## Ag in #225, Ru solute
PBEsol on r²SCAN geometries results
remark: the same calculation in r2SCAN missed its lab check on differences between solutes
equilibrium activation enthalpy of vacancy-assisted diffusion, with its most stable site as the zero of energy: 2.35 eV

## Au in #225, Co solute
RPBE on r²SCAN geometries results
remark: the same calculation in r2SCAN missed its lab check on differences between solutes
equilibrium activation enthalpy of vacancy-assisted diffusion, with its most stable site as the zero of energy: 0.92 eV

## Hf in P63/mmc, dissolved Pd
optB86b-vdW on r²SCAN geometries results
remark: the same calculation in r2SCAN missed its lab check on differences between solutes
equilibrium activation enthalpy of vacancy-assisted diffusion, with its most stable site as the zero of energy: 2.99 eV

## Al in Fm-3m, dissolved K
RPBE on r²SCAN geometries results
remark: the same calculation in r2SCAN missed its lab check on differences between solutes
equilibrium activation enthalpy of vacancy-assisted diffusion, with its most stable site as the zero of energy: 0.62 eV

## Os in P63/mmc, dissolved Pt
RPBE on r²SCAN geometries results
remark: the same calculation in r2SCAN missed its lab check on differences between solutes
equilibrium activation enthalpy of vacancy-assisted diffusion, with its most stable site as the zero of energy: 5.69 eV

## Ta in #229, Rh solute
DFT (r2SCAN) results
remark: this method missed its lab check on differences between solutes
equilibrium activation enthalpy of vacancy-assisted diffusion, with its most stable site as the zero of energy: 4.67 eV